Within DD-PBE0 on HSE06 geometries, the hydrogen interstitial paired with a magnesium-on-aluminum substitution in α-aluminum(III) oxide (space group R-3c) (charge +1, spin 1/2, about C1 symmetry, nucleus: Al with 6 O at 1.84 to 2.05 Å, 1.99 Å from the atom with the most spin) (remark: this charge is never the stable one; the isotropic part lacks core polarization) is found to have an a_iso(²⁷Al) of -12.9 MHz and a ²⁷Al anisotropic hyperfine constant b (A∥ = a + 2b) of 1.02 MHz.